DFT results

Formula; Case; Method; Remark; Average Born effective charge of Nb along the a axis [e]; Mean Born effective charge Z*bb of Nb [e]; avg. Nb Born effective charge (BEC, cc component) [e]; Average Born effective charge of Ti along the a axis [e]; Mean Born effective charge Z*bb of Ti [e]; avg. Ti Born effective charge (BEC, cc component) [e]
perovskite (SrTiO3)_8 cell with Zn occupying 1 and Nb occupying 2 of the Ti positions; lowest-energy config. found, stress = 0, SG P1, pseudocubic a ≤ b ≤ c; PBEsol on r2SCAN+rVV10 geometries; "not checked against measurements; functionals give different space groups"; 7.20; 7.20; 7.98; 7.00; 7.00; 6.39